Calculations on an In atom (neighbours O at 2.03, 2.09, 2.11, 2.19 and 2.27 Å; nearest metal Zn at 3.07 Å) in a-InGaZnO4 model prepared by cooling at 3 K/ps (pristine, quenched model 5) with LAK ΔSCF on r2SCAN geometries (remark: not checked against measurements; a learned potential made the glass) yield an In 3d chemical shift in binding energy, referenced to the average of all In sites in the defect-free film of -0.18 eV.